DFT results

## orthorhombic Sc6AlN7 in Immm, under biaxial strain of +0.8% in the (001) plane
HSE06 results
lowest ω_opt(Γ) (< 0 if imaginary): -124.5 cm⁻¹

## trigonal BaWF6 in P312
r2SCAN results
lowest ω_opt(Γ) (< 0 if imaginary): -29.45 cm⁻¹

## cubic ZrPtSi in F-43m
PBEsol results
lowest ω_opt(Γ) (< 0 if imaginary): 213.0 cm⁻¹

## tetragonal SrZnAgSn2 in I-4m2
PBEsol results
lowest ω_opt(Γ) (< 0 if imaginary): -30.01 cm⁻¹